| compound | space group | system | theory | remark | core-level P 2p binding-energy shift (relative to the perfect crystal) [eV] | initial-state part of the P 2p shift (relative to the perfect crystal) [eV] | final-state (screening) part of the P 2p shift (relative to the perfect crystal) [eV] |
|---|---|---|---|---|---|---|---|
| cubic InP | F4̄3m, no. 216 | Va_In-P_In pair, charge -1, atom: P with 3 In at 2.52 to 2.53 Å, 2.2 Å from the defect | r2SCAN ΔSCF | such values missed their lab check, which had only other elements; one k-point can split like atoms by about 0.3 eV | -0.90 | -0.86 | -0.04 |